Compound  Space group  System  Functional  Remark  Highest zone-center phonon [cm⁻¹]
Ru2YP2  I4/mmm, no. 139  +3.38% shear, axes [100] and [001]  HSEsol  without LO-TO splitting  448
nickel trifluoride (NiF3)  Pm-3m, no. 221  -  optB88-vdW  without LO-TO splitting  575
TaAgCu2  Fm-3m  -  PET-MAD-S 1.6 (machine-learned potential)  without LO-TO splitting  213
SnSi5  Imm2, no. 44  -  PBEsol  without LO-TO splitting  497
AuCs3SeS  R3c, no. 161  -  PBEsol  without LO-TO splitting  336
Pt5Pd3  R-3m  -  EAM (force field)  without LO-TO splitting  222
HfTi2C  P6_3/mmc, no. 194  -  HSE06  without LO-TO splitting  618
MoTa7  Cmmm, no. 65  biaxially strained by -2.4% in the (010) plane, cell otherwise fixed  PBEsol  without LO-TO splitting  219